When Ti at the Σ9 (114)[1-10] symmetric tilt grain boundary in fcc Cu (substituting for Cu 3.2 Å from the boundary plane, one solute atom per 1.08 nm²) is calculated with r2SCAN (remark: this method missed its lab check), the segregation energy relative to a substitutional site in bulk Cu (negative = favorable segregation) is 0.02 eV.
We ran r2SCAN on Cl at the Cu/TaN coincidence phase boundary, (111) plane of Cu against the Ta-terminated (0001) plane of WC-type TaN (substituting on the most open Cu site, one solute atom per 0.66 nm², matched at 4:3 surface cells, rotated by 30°, TaN strained by -0.6% and -0.6%) (remark: not checked against measurements; an idealized interface, with no sites tried inside the TaN) and found that its segregation energy relative to a substitutional site in bulk Cu (negative = favorable segregation) is -0.53 eV.